When VFeAgO$_{4}$ (No. 74) is calculated with r²SCAN, the net moment is 0.57 μB/atom.
When Mn2P2S3Se3 (Cm) is calculated with rSCAN, the net moment is 0.00 μB/atom.